Q: What does AM05 give for ScCoTiSi2 in C2/m?
A: The density of states within about 0.4 eV of the Fermi level is 0.671 states/eV per atom.

Q: What does r2SCAN give for the (100) surface of MoIr2 in Pnma (9.5 Å film)?
A: The mean distance to the nearest neighbour is 2.654 Å, the distance between the film's outermost nuclei is 7.778 Å and the shortest distance between two atoms is 2.614 Å.

Q: What does LDA give for CaS2O6 in R3 (remark: doubtful)?
A: The hole mass (harmonic mean over directions) is 1.652 m_e.

Q: What does HSE06 give for Zn4SSe3 in P-43m?
A: The calculated widest gap near the Fermi level is 2.597 eV and the calculated gap between filled and empty levels is 2.597 eV.